Calculated properties

Stillinger-Weber (force field) run on CdHg3S3Se (space group Amm2) finished: modulus of rigidity (Hill average) = 26.13 GPa, isotropic Young's modulus in the Voigt–Reuss–Hill (VRH) scheme = 68.89 GPa, Poisson's ratio (Hill) = 0.318, polycrystalline P-wave velocity = 3.697 km/s, S-wave velocity of the polycrystalline material = 1.909 km/s, Debye temperature Θ_D from the average sound velocity = 215.5 K
MACE-MPA-0 (machine-learned potential) run on SiSn (space group P63mc) finished: modulus of rigidity (Hill average) = 26.28 GPa, isotropic Young's modulus in the Voigt–Reuss–Hill (VRH) scheme = 69.91 GPa, elastic constant C11 = 104.7 GPa, elastic constant C12 = 53.58 GPa, elastic constant C13 = 46.84 GPa, elastic constant C33 = 113.7 GPa
MACE-MPA-0 (machine-learned potential) run on Al4BP5 (space group I-4m2) finished: modulus of rigidity (Hill average) = 43.45 GPa, isotropic Young's modulus in the Voigt–Reuss–Hill (VRH) scheme = 113.5 GPa, elastic constant C11 = 162.3 GPa, elastic constant C12 = 48.46 GPa, elastic constant C13 = 79.25 GPa, elastic constant C33 = 142.5 GPa
EAM (force field) run on Fe3PtNi4 (space group C2/m) finished: modulus of rigidity (Hill average) = 51.95 GPa, isotropic Young's modulus in the Voigt–Reuss–Hill (VRH) scheme = 141.4 GPa, Poisson's ratio (Hill) = 0.361, polycrystalline P-wave velocity = 4.663 km/s, S-wave velocity of the polycrystalline material = 2.177 km/s, Debye temperature Θ_D from the average sound velocity = 325.1 K
GAM run on MgHgSn2As4 (magnesium mercury tin arsenide) (space group I-4) finished: modulus of rigidity (Hill average) = 22.29 GPa, isotropic Young's modulus in the Voigt–Reuss–Hill (VRH) scheme = 56.15 GPa, elastic constant C11 = 59.08 GPa, elastic constant C12 = 28.64 GPa, elastic constant C13 = 29.10 GPa, elastic constant C33 = 58.07 GPa
SevenNet-l3i5 (machine-learned potential) run on intermetallic FeAuBi4 (space group P2/m) finished: modulus of rigidity (Hill average) = 15.08 GPa, isotropic Young's modulus in the Voigt–Reuss–Hill (VRH) scheme = 41.96 GPa, Poisson's ratio (Hill) = 0.392, polycrystalline P-wave velocity = 2.698 km/s, S-wave velocity of the polycrystalline material = 1.139 km/s, Debye temperature Θ_D from the average sound velocity = 129.6 K
PET-MAD-S 1.6 (machine-learned potential) run on B2InNSb2 (space group P3m1) finished: modulus of rigidity (Hill average) = 53.32 GPa, isotropic Young's modulus in the Voigt–Reuss–Hill (VRH) scheme = 134.6 GPa, elastic constant C11 = 191.8 GPa, elastic constant C12 = 52.33 GPa, elastic constant C13 = 36.05 GPa, elastic constant C33 = 217.2 GPa
PET-OMat-S (machine-learned potential) run on YPd2P2 (yttrium palladium phosphide) (space group P4/nmm) finished: modulus of rigidity (Hill average) = 26.03 GPa, isotropic Young's modulus in the Voigt–Reuss–Hill (VRH) scheme = 73.11 GPa, elastic constant C11 = 158.9 GPa, elastic constant C12 = 96.84 GPa, elastic constant C13 = 119.9 GPa, elastic constant C33 = 167.3 GPa
PBEsol run on CaH2 (space group P4/nmm) finished: modulus of rigidity (Hill average) = 33.75 GPa, isotropic Young's modulus in the Voigt–Reuss–Hill (VRH) scheme = 81.44 GPa, Poisson's ratio (Hill) = 0.207, polycrystalline P-wave velocity = 6.767 km/s, S-wave velocity of the polycrystalline material = 4.115 km/s, Debye temperature Θ_D from the average sound velocity = 596.4 K
rVV10 run on C3H3BrN2O3 (space group P21/m) finished: modulus of rigidity (Hill average) = 6.78 GPa, isotropic Young's modulus in the Voigt–Reuss–Hill (VRH) scheme = 17.58 GPa, Poisson's ratio (Hill) = 0.296
PBEsol run on InAl3N4 (indium aluminum nitride) (space group R3m) finished: modulus of rigidity (Hill average) = 91.86 GPa, isotropic Young's modulus in the Voigt–Reuss–Hill (VRH) scheme = 235.4 GPa, elastic constant C11 = 326.7 GPa, elastic constant C12 = 110.0 GPa, elastic constant C13 = 87.06 GPa
r2SCAN run on LiSnH (space group P21/m) finished: modulus of rigidity (Hill average) = 17.37 GPa, isotropic Young's modulus in the Voigt–Reuss–Hill (VRH) scheme = 41.82 GPa, Poisson's ratio (Hill) = 0.204, polycrystalline P-wave velocity = 3.395 km/s, S-wave velocity of the polycrystalline material = 2.071 km/s, Debye temperature Θ_D from the average sound velocity = 263.2 K
PET-OMat-S (machine-learned potential) run on intermetallic MnVCo3Ni3 (space group Amm2) finished: modulus of rigidity (Hill average) = 103.5 GPa, isotropic Young's modulus in the Voigt–Reuss–Hill (VRH) scheme = 258.7 GPa, Poisson's ratio (Hill) = 0.250, polycrystalline P-wave velocity = 6.017 km/s, S-wave velocity of the polycrystalline material = 3.474 km/s, Debye temperature Θ_D from the average sound velocity = 514.7 K
MEAM (force field) run on FeCoNi6 (space group Pmm2) finished: modulus of rigidity (Hill average) = 84.52 GPa, isotropic Young's modulus in the Voigt–Reuss–Hill (VRH) scheme = 220.0 GPa, Poisson's ratio (Hill) = 0.302, polycrystalline P-wave velocity = 5.849 km/s, S-wave velocity of the polycrystalline material = 3.117 km/s, Debye temperature Θ_D from the average sound velocity = 464.2 K
MACE-MPA-0 (machine-learned potential) run on LaOTe (space group Cmce) finished: modulus of rigidity (Hill average) = 22.47 GPa, isotropic Young's modulus in the Voigt–Reuss–Hill (VRH) scheme = 60.21 GPa, Poisson's ratio (Hill) = 0.340, polycrystalline P-wave velocity = 3.716 km/s, S-wave velocity of the polycrystalline material = 1.831 km/s, Debye temperature Θ_D from the average sound velocity = 214.2 K
PET-OMat-S (machine-learned potential) run on intermetallic Y2Pt4MgGa (space group P-3m1) finished: modulus of rigidity (Hill average) = 43.36 GPa, isotropic Young's modulus in the Voigt–Reuss–Hill (VRH) scheme = 115.5 GPa, elastic constant C11 = 178.3 GPa, elastic constant C12 = 98.51 GPa, elastic constant C13 = 78.06 GPa, elastic constant C33 = 171.0 GPa